DFT results

Calculations on Cu2SnSiO6 (Pmm2) (+2.25% shear strain between [100] and [010]) with HISS (remark: not the ground state) yield a calculated Eg of 3.76 eV.
With MACE-MPA-0+D3(BJ) (machine-learned potential), we obtain for Mg3PBrI2 (Pm) a G_VRH of 9.78 GPa, a Hill-averaged Young's modulus of 25.82 GPa, a Poisson's ratio from the Hill-averaged bulk and shear moduli of 0.319, a polycrystalline longitudinal sound velocity of 3.300 km/s, a transverse acoustic velocity vT in polycrystalline form of 1.700 km/s and a θD from the mean sound velocity of 181.1 K.